DFT results

| crystal | space group | method | result |
|---|---|---|---|
| PaHSe2 | R3m | r2SCAN+rVV10 shifted to the HSE06 gap | ordinary index no at 589 nm (E ⊥ c) 3.62; refractive index at 589 nm for light polarized along c 3.14 |
| BaMg2FeH8 | P-3m1 | r2SCAN shifted to the HSE06 gap | ordinary index no at 589 nm (E ⊥ c) 2.00; refractive index at 589 nm for light polarized along c 1.98 |
| Cs2PoOF4 | Cmcm | r2SCAN shifted to the HSE06 gap + SOC | index of refraction along a at a wavelength of 589 nm 1.63; index of refraction for b-polarized light (589 nm) 1.66; refractive index at 589 nm for light polarized along c 1.62 |
| Ba4Mn3ZrO12 | R-3m | r2SCAN+U shifted to the HSE06 gap | ordinary index no at 589 nm (E ⊥ c) 2.24; refractive index at 589 nm for light polarized along c 2.35 |